DFT results

[PBEsol+DMFT] D03 GaMn3 (Fm-3m) (remark: not the ground state): largest screened d-shell local moment in the paramagnetic phase = 3.021 Bohr magnetons, maximum short-time (τ = 0) d-shell moment = 3.328 Bohr magnetons
[PBEsol+DMFT] cobalt bismuth sulfide CoBiS (Pmn21): largest screened d-shell local moment in the paramagnetic phase = 0.172 Bohr magnetons, maximum short-time (τ = 0) d-shell moment = 1.387 Bohr magnetons, quasiparticle mass renormalisation = 1.424
[PBEsol+DMFT] iron cobalt germanide Fe3Co4Ge (P4/mmm), pressure: 8 GPa: largest screened d-shell local moment in the paramagnetic phase = 2.488 Bohr magnetons, maximum short-time (τ = 0) d-shell moment = 2.722 Bohr magnetons
[PBEsol+DMFT] γ′-trinickel aluminide, uniaxial [001] strain of +2%: largest screened d-shell local moment in the paramagnetic phase = 0.155 Bohr magnetons, maximum short-time (τ = 0) d-shell moment = 1.002 Bohr magnetons, quasiparticle mass renormalisation = 1.664